DFT results

w-AlN, defect pair of a carbon substitutional on nitrogen and an oxygen substitutional on nitrogen (CN–ON), charge +1, spin 1/2, about C1 symmetry, nucleus: Al with 3 N at 1.88 to 1.90 Å and 1 C at 1.95 Å, 1.95 Å from the atom with the most spin | r²SCAN on HSE06 geometries (remark: the isotropic part lacks core polarization) | ²⁷Al isotropic hyperfine coupling constant -25.3 MHz | b(²⁷Al) = (A_∥ − A_iso)/2 1.29 MHz